CCSD(T)//ωB97X-D3(BJ) predicts that the O-loss channel forming CrOF⁻ in DEA to gaseous CrO2F (remark: not checked against measurements; a large triples correction; spin-contaminated) has a thermochemical threshold energy at 0 K of 3.34 eV. ωB97M-V//ωB97X-D3(BJ) gives the gas-phase dissociative ionization e⁻ + nacnac → CH3NCCHC(CH3)NCH3 + CH3⁺ + 2 e⁻ (parent molecule: the neutral radical of the N,N'-dimethyl-2,4-pentanediiminato ligand) (remark: not checked against measurements) a thermochemical threshold energy at 0 K of 11.45 eV. r2SCAN-D4//ωB97X-D3(BJ) gives e + GeH3(SiH3) → SiH3 + GeH3+ + 2e (dissociative ionization, gas phase) (remark: not checked against measurements) a thermochemical threshold energy at 0 K of 11.08 eV. PBE0-D3(BJ)//ωB97X-D3(BJ) gives the gas-phase dissociative ionization e⁻ + Mo(CO)2(PMe3) → Mo(CO)(PMe3)⁺ + CO + 2 e⁻ (remark: not checked against measurements) a thermochemical threshold energy at 0 K of 8.24 eV. CCSD(T)//ωB97X-D3(BJ) gives the polar dissociation of an isolated CoOI molecule to CoI⁺ and O⁻ by electron impact (remark: not checked against measurements) a thermochemical threshold energy at 0 K of 11.27 eV. PBE0-D3(BJ)//ωB97X-D3(BJ) predicts that the gas-phase dissociative electron attachment e⁻ + SnMeBr2 → SnMeBr + Br⁻ (remark: not checked against measurements) has a thermochemical threshold energy at 0 K of -1.15 eV. ωB97M-V//ωB97X-D3(BJ) predicts that the gas-phase dissociative electron attachment e⁻ + (COF)2 → OCFCO⁻ (as loosely held pieces) + F (parent molecule: oxalyl fluoride) (remark: not checked against measurements) has a thermochemical threshold energy at 0 K of 2.52 eV. B2GP-PLYP-D3(BJ)//ωB97X-D3(BJ) gives the gas-phase dissociative ionization e⁻ + SH(OMe) → SH⁺ + OCH3 + 2 e⁻ (remark: not checked against measurements) a thermochemical threshold energy at 0 K of 12.75 eV. ωB97M-V//ωB97X-D3(BJ) predicts that the gas-phase dissociative ionization e⁻ + GeI2 → GeI + I⁺ + 2 e⁻ (remark: not checked against measurements) has a thermochemical threshold energy at 0 K of 12.88 eV. r2SCAN-D4//ωB97X-D3(BJ) predicts that the gas-phase dissociative electron attachment e⁻ + GeS2 → GeS⁻ + S (remark: not checked against measurements) has a thermochemical threshold energy at 0 K of 2.14 eV. PBE0-D3(BJ)//ωB97X-D3(BJ) predicts that the ScCl2⁺ + H + 2e⁻ channel in electron ionization of gaseous ScHCl2 (remark: not checked against measurements) has a thermochemical threshold energy at 0 K of 9.95 eV. PBE0-D3(BJ)//ωB97X-D3(BJ) gives the gas-phase dissociative ionization e⁻ + n-C6H14 → CH3CHCH2CH2CH2CH3 + H⁺ + 2 e⁻ (parent molecule: hexane) a thermochemical threshold energy at 0 K of 17.62 eV. r2SCAN-D4//ωB97X-D3(BJ) gives dissociative electron attachment to gas-phase IrI(CO)3 producing IrI(CO)2⁻ and CO (remark: not checked against measurements) a thermochemical threshold energy at 0 K of -0.62 eV. PBE0-D3(BJ)//ωB97X-D3(BJ) predicts that the gas-phase ion-pair formation e⁻ + Mg(NEtMe)(OH) → Mg(NEtMe)⁺ (rearranged) + OH⁻ + e⁻ (remark: not checked against measurements) has a thermochemical threshold energy at 0 K of 9.56 eV. ωB97M-V//ωB97X-D3(BJ) gives the electron-induced heterolysis GeH(SiH3) → GeH⁺ + SiH3⁻ in the gas phase (remark: not checked against measurements) a thermochemical threshold energy at 0 K of 8.66 eV. ωB97M-V//ωB97X-D3(BJ) gives the gas-phase dissociative electron attachment e⁻ + AlH(NH3) → AlH⁻ + NH3 (remark: not checked against measurements) a thermochemical threshold energy at 0 K of 0.43 eV. B2GP-PLYP-D3(BJ)//ωB97X-D3(BJ) predicts that the gas-phase dissociative electron attachment e⁻ + Zr(OMe)4(NH3) → Zr(OMe)3(NH3)⁻ + OCH3 (remark: not checked against measurements) has a thermochemical threshold energy at 0 K of 4.89 eV. PBE0-D3(BJ)//ωB97X-D3(BJ) gives the gas-phase dissociative electron attachment e⁻ + LaH(OMe)2 → LaH(OMe)⁻ + OCH3 (remark: not checked against measurements) a thermochemical threshold energy at 0 K of 3.96 eV. ωB97M-V//ωB97X-D3(BJ) gives the gas-phase ion-pair formation e⁻ + Cu(acac)(OH2) → Cu(OH2)⁺ + acac⁻ + e⁻ (acac: acetylacetonato) (remark: not checked against measurements) a thermochemical threshold energy at 0 K of 7.31 eV. B2GP-PLYP-D3(BJ)//ωB97X-D3(BJ) gives e + TiF4(CO) → CO + TiF4+ + 2e (dissociative ionization, gas phase) (remark: not checked against measurements) a thermochemical threshold energy at 0 K of 14.56 eV. r2SCAN-D4//ωB97X-D3(BJ) gives the gas-phase dissociative ionization e⁻ + HfCp(OH) → HfCp⁺ + OH + 2 e⁻ (remark: not checked against measurements; a ground state's spin is unsure) a thermochemical threshold energy at 0 K of 11.61 eV. B2GP-PLYP-D3(BJ)//ωB97X-D3(BJ) gives the gas-phase dissociative ionization e⁻ + GeH2Me2 → GeHMe2⁺ + H + 2 e⁻ (remark: not checked against measurements) a thermochemical threshold energy at 0 K of 10.25 eV. CCSD(T)//ωB97X-D3(BJ) predicts that VCl(g) + e⁻ → V(g) + Cl⁻(g) (remark: not checked against measurements; a ground state's spin is unsure) has a thermochemical threshold energy at 0 K of 0.62 eV. CCSD(T)//ωB97X-D3(BJ) predicts that the gas-phase dissociative ionization e⁻ + InMe(OH)2 → In(OH)2⁺ + CH3 + 2 e⁻ (remark: not checked against measurements) has a thermochemical threshold energy at 0 K of 10.40 eV.